First-principles data

Within harmonic transition-state theory on rev-vdW-DF2, the CH(a) + O(a) → OH(a) + C(a) step at the ruthenium (0001) surface (remark: this method missed its lab check on barriers) is found to have a log10 of the site-normalized forward rate constant in s⁻¹ at unit coverages, 200 °C of -5.8, a log10 of the site-normalized forward rate constant in s⁻¹ at unit coverages, 300 °C of -2.4, a log10 of the site-normalized forward rate constant in s⁻¹ at unit coverages, 400 °C of -0.1 and a 300 °C reverse rate constant per site at unit coverages, log10(k/s⁻¹) of 4.1. An In atom (bonded to 5 O; to 6 O without the defect; 2.42 Å from the defect) at an O vacancy (charge 0; the missing O was bonded to 3 In and 1 Zn; nearest metals In at 1.5 Å, In at 2.0 Å, In at 2.4 Å, Zn at 2.5 Å and Zn at 3.1 Å) in InGaZnO4 (amorphous) was studied in DFT-r2SCAN (remark: not checked against measurements; a learned potential made the glass; with the core hole its sign may differ), where its initial-state contribution to the In 1s binding energy shift from the average over In atoms in the defect-free film equals 0.34 eV and its initial-state chemical shift of the In 1s XPS binding energy from the same atom's defect-free value equals 0.43 eV. Within detailed balance with unit sticking on optB88-vdW//rev-vdW-DF2, SiCl3I adsorbate on CoSi2(111), Si-terminated (remark: the same calculation in rev-vdW-DF2 missed its lab check on binding energies) is found to have a log10 of the desorption rate constant in s⁻¹ at 200 °C of 10.9, a log10 of the desorption rate constant in s⁻¹ at 300 °C of 11.8 and a log10 of the desorption rate constant in s⁻¹ at 400 °C of 12.5. A random distribution of Cl on the C sublattice of TaC [Fm-3m] (2.9 defects per 100 lattice sites, i.e. 6% of the C sublattice) was studied in DFT-PBEsol, where its typical Cl–Cl nearest-neighbor distance equals 4.80 Å, its typical distance d(Cl–C) to the closest C atom equals 3.08 Å, its typical distance d(Cl–Ta) to the closest Ta atom equals 2.49 Å, its typical C–C nearest-neighbor distance equals 3.11 Å, its typical distance d(C–Ta) to the closest Ta atom equals 2.21 Å and its typical Ta–Ta nearest-neighbor distance equals 3.00 Å.